r²SCAN gives a Sb-on-S substitution (Sb_S) in Cu2Al2STe3 [C2] (site fraction 1/4) a calculated width of the largest electronic gap close to EF of 1.127 eV and a calculated HOMO-LUMO gap of 0.000 eV.
DD-r²SCANH predicts that a P-on-Se substitution (P_Se) (4-fold site) in CaY2Se4 [Imma] (site fraction 1/32) has a calculated width of the largest electronic gap close to EF of 1.930 eV, a calculated HOMO-LUMO gap of 1.930 eV, a net spin magnetization integrated over the cell of 1 Bohr magnetons and a largest local spin magnetic moment μ_spin of 0.327 Bohr magnetons.